Calculated properties

DFT-PBEsol run on Pt6GeSi2 [Cmmm] finished: formation energy per atom = -0.63 eV per atom
DFT-r2SCAN run on stannite copper cadmium tin sulfide finished: cell volume per atom = 21.2 Å³ per atom
GFN1-xTB (tight binding) run on Co3Si [P63/mmc], -1.5% uniaxial strain along [1-100] finished: energy difference ΔE with respect to the unstrained lattice = 1.604 meV per atom, tension-positive uniaxial stress = -3.342 GPa
PBEsol+DMFT run on Fe9Al2Pt [P-3m1] finished: largest local d moment surviving at long times in the paramagnet = 1.539 Bohr magnetons, max. instantaneous d moment = 2.230 Bohr magnetons, m*/m_band = 3.643
r2SCAN+D3(BJ) run on demicheleite-(Br) (bismuth sulfobromide) finished: harmonic mean of the directional hole effective masses = 0.931 mₑ
DFT-r2SCAN run on Cr3W3Ge2 [R32], on the lattice of V3Cr3Ge2 finished: average nearest-neighbour interatomic distance = 2.369 angstrom, mean bond length between the W site and its 14 nearest neighbours = 2.695 angstrom
N12 run on BeZn3S3Se [Cm] finished: harmonic mean of the directional hole effective masses = 0.519 mₑ
AM05 run on Co2PtNi3 [P3m1] (remark: doubtful: it includes the strain energy of another functional's geometry) finished: formation energy per atom = 0.06 eV per atom